Simulation summary

[r2SCAN meta-GGA] Sc12MgNi6 (space group Im-3): mean atoms-in-molecules (AIM) charge on Sc = 1.17 e, mean atoms-in-molecules (AIM) charge on Mg = -1.70 e, mean atoms-in-molecules (AIM) charge on Ni = -1.94 e
[r²SCAN+rVV10] BrFK (space group I4/mmm): mean atoms-in-molecules (AIM) charge on K = 0.87 e, mean atoms-in-molecules (AIM) charge on Br = -0.07 e, mean atoms-in-molecules (AIM) charge on F = -0.81 e
[r2SCAN meta-GGA] F7Rb2Re (space group C2/c): mean atoms-in-molecules (AIM) charge on Rb = 0.93 e, mean atoms-in-molecules (AIM) charge on Re = 2.90 e, mean atoms-in-molecules (AIM) charge on F = -0.68 e
[r2SCAN meta-GGA] GeHf2Si (space group P21/m): mean atoms-in-molecules (AIM) charge on Hf = 1.38 e, mean atoms-in-molecules (AIM) charge on Ge = -1.33 e, mean atoms-in-molecules (AIM) charge on Si = -1.43 e
[r2SCAN meta-GGA] Nb7Zr (space group R-3m): mean atoms-in-molecules (AIM) charge on Zr = 0.76 e, mean atoms-in-molecules (AIM) charge on Nb = -0.11 e
[r2SCAN meta-GGA] B2CaRh2 (space group Fddd): mean atoms-in-molecules (AIM) charge on Ca = 1.46 e, mean atoms-in-molecules (AIM) charge on Rh = -0.64 e, mean atoms-in-molecules (AIM) charge on B = -0.09 e
[r2SCAN meta-GGA] Ca3O4Zn (space group Cmmm): mean atoms-in-molecules (AIM) charge on Ca = 1.52 e, mean atoms-in-molecules (AIM) charge on Zn = 1.25 e, mean atoms-in-molecules (AIM) charge on O = -1.45 e
[r2SCAN meta-GGA] NaBe2InF8 (space group C2/m): mean atoms-in-molecules (AIM) charge on Na = 0.92 e, mean atoms-in-molecules (AIM) charge on Be = 1.78 e, mean atoms-in-molecules (AIM) charge on In = 2.24 e, mean atoms-in-molecules (AIM) charge on F = -0.84 e
[r2SCAN meta-GGA] AgTaZn2 (space group P4/mmm): mean atoms-in-molecules (AIM) charge on Ta = 0.51 e, mean atoms-in-molecules (AIM) charge on Ag = -0.25 e, mean atoms-in-molecules (AIM) charge on Zn = -0.13 e
[r2SCAN meta-GGA] Nb2WCr (space group P4/mmm): mean atoms-in-molecules (AIM) charge on Nb = 0.54 e, mean atoms-in-molecules (AIM) charge on W = -0.93 e, mean atoms-in-molecules (AIM) charge on Cr = -0.15 e
[r2SCAN meta-GGA] Ge4La2PdPt3 (space group P-4m2): mean atoms-in-molecules (AIM) charge on La = 1.65 e, mean atoms-in-molecules (AIM) charge on Pd = -0.54 e, mean atoms-in-molecules (AIM) charge on Pt = -1.19 e, mean atoms-in-molecules (AIM) charge on Ge = 0.21 e
[r2SCAN meta-GGA] MnIrCuGa (space group F-43m): mean atoms-in-molecules (AIM) charge on Mn = 0.78 e, mean atoms-in-molecules (AIM) charge on Ir = -1.20 e, mean atoms-in-molecules (AIM) charge on Cu = 0.04 e, mean atoms-in-molecules (AIM) charge on Ga = 0.39 e